| formula | case | theory | remark | result |
|---|---|---|---|---|
| amorphous-phase InGaZnO4 | 96 O atoms, defect-free, quenched sample 6 | DFT-r2SCAN | such values missed their lab check; a learned potential made the glass | mean absolute ¹⁷O quadrupolar coupling constant C_Q over all sites 3.27 MHz; average magnitude of C_Q(¹⁷O) for the 34 O atoms bonded to 3 metals 4.63 MHz; average magnitude of C_Q(¹⁷O) for the 59 O atoms bonded to 4 metals 2.57 MHz; average magnitude of C_Q(¹⁷O) for the 3 O atoms bonded to 5 metals 1.75 MHz |
| amorphous ternary oxide containing indium and zinc in a mole ratio of 1 to 1 | defect-free | HSE06 on r2SCAN geometries | such values missed their lab check; a learned potential made the glass | average absolute oxygen-17 quadrupole coupling constant C_Q (mean of 4 quenched samples) 2.71 MHz; lower end of the range of mean ¹⁷O C_Q magnitudes across 4 quenched samples 2.63 MHz; largest site-averaged ¹⁷O C_Q magnitude among 4 quenched models 2.81 MHz; scatter (1σ) of the mean size of the quadrupole coupling C_Q of ¹⁷O (over 4 quenched samples) 0.07 MHz; mean size of the quadrupole coupling C_Q of ⁶⁷Zn (mean over 4 quenched samples) 21.3 MHz; mean size of the quadrupole coupling C_Q of ⁶⁷Zn (lowest of 4 quenched samples) 19.4 MHz |
| amorphous multicomponent oxide with In, Ga and Zn cations in a mole ratio of 1:1:2 | 90 O atoms, defect-free, quenched sample 4 | LAK on r2SCAN geometries | such values missed their lab check; a learned potential made the glass | mean absolute ¹⁷O quadrupolar coupling constant C_Q over all sites 3.30 MHz; average magnitude of C_Q(¹⁷O) for the 37 O atoms bonded to 3 metals 4.20 MHz; average magnitude of C_Q(¹⁷O) for the 53 O atoms bonded to 4 metals 2.67 MHz |
| amorphous ternary oxide containing indium and gallium in a mole ratio of 1 to 1 | 108 O atoms, defect-free, quenched sample 4 | DFT-r2SCAN | such values missed their lab check; a learned potential made the glass | mean absolute ¹⁷O quadrupolar coupling constant C_Q over all sites 4.43 MHz; average magnitude of C_Q(¹⁷O) for the 75 O atoms bonded to 3 metals 5.12 MHz; average magnitude of C_Q(¹⁷O) for the 31 O atoms bonded to 4 metals 2.67 MHz |
| amorphous ternary oxide containing indium and zinc in a mole ratio of 1 to 3 | 81 O atoms, defect-free, quenched sample 4 | HSE06 on r2SCAN geometries | such values missed their lab check; a learned potential made the glass | mean absolute ¹⁷O quadrupolar coupling constant C_Q over all sites 2.49 MHz; average magnitude of C_Q(¹⁷O) for the 6 O atoms bonded to 3 metals 3.84 MHz; average magnitude of C_Q(¹⁷O) for the 71 O atoms bonded to 4 metals 2.40 MHz; average magnitude of C_Q(¹⁷O) for the 4 O atoms bonded to 5 metals 2.01 MHz |
| amorphous multicomponent oxide with In, Ga and Zn cations in a mole ratio of 4:2:3 | 96 O atoms, defect-free, quenched sample 2 | LAK on r2SCAN geometries | such values missed their lab check; a learned potential made the glass | mean absolute ¹⁷O quadrupolar coupling constant C_Q over all sites 3.38 MHz; average magnitude of C_Q(¹⁷O) for the 40 O atoms bonded to 3 metals 4.56 MHz; average magnitude of C_Q(¹⁷O) for the 56 O atoms bonded to 4 metals 2.55 MHz |
| amorphous In-Ga-Zn oxide (In:Ga:Zn = 2:1:1) | defect-free | DFT-r2SCAN | such values missed their lab check; a learned potential made the glass | average absolute oxygen-17 quadrupole coupling constant C_Q (mean of 7 quenched samples) 3.55 MHz; lower end of the range of mean ¹⁷O C_Q magnitudes across 7 quenched samples 3.32 MHz; largest site-averaged ¹⁷O C_Q magnitude among 7 quenched models 3.79 MHz; scatter (1σ) of the mean size of the quadrupole coupling C_Q of ¹⁷O (over 7 quenched samples) 0.18 MHz; mean size of the quadrupole coupling C_Q of ⁶⁷Zn (mean over 7 quenched samples) 22.7 MHz; mean size of the quadrupole coupling C_Q of ⁶⁷Zn (lowest of 7 quenched samples) 20.0 MHz |